Computed values

When zirconium-site calcium paired with oxygen-site nitrogen in baddeleyite (O$_2$Zr) (charge +2, spin 1/2, on the O site with 3 Zr at a mean 2.09 Å, about C1 symmetry, nucleus: O with 4 Zr at 2.11 to 2.29 Å, 2.56 Å from the atom with the most spin) is calculated with HSE06, the isotropic ¹⁷O hyperfine coupling a is -8.95 MHz, the axial ¹⁷O hyperfine coupling b (A∥ = a + 2b) is -2.85 MHz, the quadrupole coupling eQVzz/h of ¹⁷O is -0.92 MHz, the field-gradient asymmetry η is 0.46, the net spin on the atom (in its Voronoi cell) is 0.016 electrons and the net s spin on the atom (in its PAW sphere) is 0.001 electrons.
We ran PBE0-D3(BJ)/SMD//B3LYP-D4 on Al–N bond rupture by aqueous HF attack on the [Al(OH)$_3$–NH$_2$]⁻ cluster used to model AlN in alkali (3 extra explicit H2O, [etchant] = 1 M, incoming ligand coordinates to the metal first) (remark: this method missed its lab check; the metal has fewer neighbors than in many solids, so may react far more easily than its film; the metal may hold too few waters; ωB97M-V's barriers on metals are below measured ones) and found that its Gibbs energy barrier at 25 °C (largest rise from the reactants or any minimum reached first) is 12.7 kJ/mol.
We ran transition-state theory with Eckart tunneling on ωB97M-V//ωB97X-D3(BJ) (ωB97X-V for some structures) on the gas-phase reaction MoOCl4 + Si(CH3)(OSiH3)3 → Mo(OSi(OSiH3)3)(CH3)Cl4 (second reactant: a molecular model of a methyl; surface modeled: a low-k organosilicate) (remark: not checked against measurements; a lower saddle may exist) and found that its log10 of the reaction probability per collision (100 °C, high-pressure limit) is -36.0, its log10 of the reaction probability per collision (200 °C, high-pressure limit) is -29.8, its log10 of the reaction probability per collision (300 °C, high-pressure limit) is -25.8 and its log10 of the reaction probability per collision (400 °C, high-pressure limit) is -22.9.
We ran RPBE//rev-vdW-DF2 on HI adsorbed on a (110) molybdenum surface already carrying 2.3 acetylacetonate groups per square nanometer (1.75 nm² cell, acac: acetylacetonate) (remark: the same calculation in rev-vdW-DF2 missed its lab check on clean surfaces; the layer has a lower arrangement that the search missed) and found that its adsorption energy (negative if bound) is 0.35 eV.
We ran rev-vdW-DF2 on an ordered monolayer of the thiol C6H6S (R-SH → RS* + H*, R = phenyl, H* on a surface anion) on bare GaN(10-10) (4.06 molecules per nm², 2 per cell) (remark: this kind of calculation missed its lab check) and found that its monolayer thickness (from the uncoated surface's top atom to the molecules', not counting H) is 5.6 Å.
When Ti on the Ru site at the coincidence interface between RuAl(110) and N-terminated TiN(111) (substitutional solute on the Ru sublattice at 0.8 Å from the interfacial plane, 1.64 nm² per solute, 13:21 supercell matching, rotation 11.3°, in-plane strain in TiN of 1.7% and -1.2%) is calculated with r2SCAN (remark: not checked against measurements; an idealized interface, with no sites tried inside the TiN), the segregation energy from a substitutional site in bulk RuAl (negative if bound) is -1.76 eV.
We ran BEEF-vdW on rescaled rev-vdW-DF2 geometries on near-surface N diffusion into the Al-terminated Al$_3$Ti(110) slab (weakest-bound atom of a 5.7 atoms/nm² N adlayer (4 per supercell), from its preferred adsorption site to its preferred subsurface site in the top 2.15 Å, others still adsorbed) (remark: not checked against measurements) and found that its overall barrier (without zero-point energy) is 0.42 eV.
We ran r2SCAN on HSE06 geometries on hafnium-site tungsten in ferroelectric orthorhombic HfO$_2$ (-1 charge state, S = 3/2, symmetry close to C1) (remark: the electron may be partly the host's own) and found that its net spin on all the Hf atoms is 0.17 electrons, its net spin on all the O atoms is 0.65 electrons and its net spin on all the W atoms is 2.18 electrons.
We ran r2SCAN on grain-boundary diffusion of Mo along the Σ11 (113)[1$\bar{1}$0] symmetric tilt boundary of fcc Ir (remark: this method missed its lab check) and found that its energy of the substitutional Mo above the most stable state of Mo there is 0.00 eV and its energy of the pair of substitutional Mo and a vacancy on Ir sites above the most stable state of Mo there is 1.45 eV.
When an O vacancy near the interface of amorphous HfO2 on amorphous Al2O3 (5.0 Å into the amorphous Al2O3 from interface 1, total charge +2, reaction: H in the O vacancy + H on a nearby anion → the vacancy + H2) is calculated with HISS (remark: one path at one site in one model; the vacancy has moved by the end; not checked against measurements), the reverse barrier is 0.35 eV and the reaction energy (final less initial state) is 0.90 eV.
When hydrogen at an interstitial site in zinc-blende SZn in F$\bar{4}$3m (μ$_{tot}$(q = 0) = 1 μB, μ$_{tot}$(q = -1) = 0 μB) is calculated with HISS (remark: one charge is never the lowest (negative U); such barriers missed their lab check, and real ones can be far lower), the classical capture barrier from the configuration-coordinate curves (electron capture at charge 0) is 0.41 eV, the Marcus capture barrier (electron capture at charge 0) is 0.16 eV, the classical capture barrier from the configuration-coordinate curves (hole capture at charge -1) is 0.57 eV and the Marcus capture barrier (hole capture at charge -1) is 0.19 eV.
When the aqueous cleavage of the Zn-O bond of Zn(OH)(H2O)2-OIn(OH)2(H2O) (a cluster model of an oxide of In, Ga, Zn or Sn, such as IGZO or ITO) by H2O2 (keeping its O-O bond) (3 further explicit waters, etchant at 1 mol/L, a path on which the metal first binds the new group) is calculated with ωB97M-V/C-PCM//B3LYP-D4 (remark: this method missed its lab check; includes the metal's uptake of water; the metal may hold too few waters; forms with a further bridge, which can be much lower, were left out), the Gibbs energy of the product complex relative to the separated reactants (25 °C) is -6.6 kJ/mol.
We ran BEEF-vdW on rev-vdW-DF2 geometries on an ordered monolayer of the phosphonic acid C8H19O3P (R-PO(OH)2 → RPO3H* + ½ H2, R = octyl) on clean palladium (111) surface (remark: not checked against measurements; r2SCAN+rVV10's magnetism here may be an artefact; a small difference, which magnifies errors; at one density or more, without spin, though the layer may be magnetic) and found that its reaction energy per added molecule (on going from 3.81 to 4.36 per nm², negative if favourable) is -0.7 eV.
We ran HSE06 on aluminum-site silicon paired with aluminum-site yttrium in alpha-Al$_2$O$_3$ in R$\bar{3}$c (ground-state configuration in each charge state) (remark: not checked against measurements) and found that its transition level above the valence band top at a hydrostatic volume change of -1.5% (+1/-1) is 6.850 eV, its transition level above the valence band top at a hydrostatic volume change of +1.5% (+1/-1) is 6.513 eV, its transition level above the valence band top at -2% biaxial strain in the (001) plane (+1/-1) is 6.909 eV, its transition level above the valence band top at +2% biaxial strain in the (001) plane (+1/-1) is 6.230 eV, its transition level above the valence band top at -1% strain under uniaxial stress along [100] (+1/-1) is 6.719 eV and its transition level above the valence band top at +1% strain under uniaxial stress along [100] (+1/-1) is 6.601 eV.
We ran ωB97X-D3(BJ) on the transition state of the gas-phase abstraction Ru(acac)3 + CH3 → Ru(CH3C(O)CHC(CH2)O)(acac)2 + CH4 (triplet path; acac: acetylacetonate) and found that its C-H distance (breaking bond) is 1.29 Å, its C-H Mayer bond order (breaking bond) is 0.56, its C-H distance (forming bond) is 1.41 Å and its C-H Mayer bond order (forming bond) is 0.49.
We ran LDA on ZrO$_2$ (polar orthorhombic Pca2₁) doped with Ba on 6.25% of the cation sublattice and charge-balanced by vacancies on 3.12% of O sites (ε = 0% (biaxial), (111) film, Zr$_{30}$Ba$_2$O$_{62}$ SQS supercell, uniform P reversal, oxygen moving across the cation planes via a Pbcm structure) (remark: the same calculation in r2SCAN+rVV10 missed its lab check; real films switch at far lower fields) and found that its intrinsic coercive field from the path's steepest slope (forward) is 17.3 MV/cm and its intrinsic coercive field from the path's steepest slope (backward) is 15.2 MV/cm.